First-principles data

KSbO3 (Pnma), +2.4% biaxial strain in the (100) plane, other dimensions held by HSE06@PBE (remark: doubtful: a single step from semilocal orbitals may not be sound here) -> theoretical smallest direct gap 0.411 eV
FeLiNa2F6 (P-3m1) by HSEsol -> magnetic moment 0.50 μB per atom
zinc silicon nitride (P-6m2), at 3 GPa by PBE+D3(BJ) -> lattice constant a 3.128 Å, lattice constant c 5.306 Å, density 4.487 g/cm³, mean distance to the nearest neighbour 1.806 Å, shortest distance from Zn to its first shell of neighbours 1.806 Å, longest distance from Zn to its first shell of neighbours 1.806 Å
CoLiGe2O6 (C2/c) by PBE+U -> lattice constant a 10.30 Å, lattice constant b 8.445 Å, lattice constant c 5.628 Å, β of the conventional cell 110.3 °
Si2GeN4 (P2_1/m) by GGA-PBEsol -> lattice constant a 7.742 Å, lattice constant b 2.965 Å, lattice constant c 7.774 Å, density 3.958 g/cm³, mean distance to the nearest neighbour 1.748 Å, β of the conventional cell 119.6 °
Al2PAs (P-4m2) by PBE0@PBE -> theoretical band gap 2.76 eV
1T-platinum diselenide (P-3m1), -1% uniaxial strain along [1-100] by optB88-vdW (remark: doubtful: it relaxed to a cell whose proportions differ from the given one's by over 8%) -> lowest optical phonon at the zone centre (negative if imaginary) 160.4 cm⁻¹
Al2B3N4P (Cm), at 3 GPa by rev-vdW-DF2 -> longest distance from B to its first shell of neighbours 1.405 Å, change in volume -4.164 %
V3NbO8 (Cmmm), +2.25% shear strain between [001] and [010] by GGA-PBE -> density of states within about 0.4 eV of the Fermi level 0.437 states/eV per atom, spin polarisation near the Fermi level 84.64 %, largest spin moment on one atom 1.281 μB
TiPbO4 (Cmmm), on the lattice of PbGeO4 by HSE06 -> theoretical smallest direct gap 2.663 eV
NiCo2FeB2 (Cm), +2% biaxial strain in the (010) plane by GGA-PBEsol (remark: doubtful) -> energy relative to the unstrained cell 8.225 meV/atom
CoPdPt (I4mm) by MACE-MPA-0 (machine-learned potential) -> lowest optical phonon at the zone centre (negative if imaginary) 102.9 cm⁻¹
vanadium nitride (P4/nmm) by PET-MAD-S 1.6 (machine-learned potential) -> formation energy -1.20 eV per atom; vs observed: VN (Fm-3m): formation enthalpy = -217.2 kJ/mol (298 K)
W3NbS7Se (Pm) by rVV10 (remark: doubtful: it includes the strain energy of another functional's geometry) -> formation energy -0.87 eV per atom
BiSbSe2Te, two-dimensional (2D) nanosheet, +0.75% biaxial strain in its plane by rSCAN -> theoretical band gap 1.10 eV
TiSSe (R3m) by LDA -> volume 18.8 Å³ per atom